Simulation summary

Ag2In (Pnma), (001) surface plane, film thickness 13.2 Å by DFT-r2SCAN -> electronic DOS in a window of about ±0.2 eV centered on the Fermi energy 0.367 states/eV per atom
SrNi2Ga2 (P4/nmm), (100) surface plane, film thickness 4.2 Å by DFT-HSE06 -> calculated band gap E_g 0.0 eV
ScZrGe4 (Amm2), (010) surface plane, film thickness 7.6 Å by PET-MAD-S 1.6 (machine-learned potential) -> E_surf 1.6 J/m²
Mg4Au3Ga (P4/mmm), Si_Ga center, site fraction 1/4 by DFT-PBEsol -> electronic DOS in a window of about ±0.4 eV centered on the Fermi energy 0.312 states/eV per atom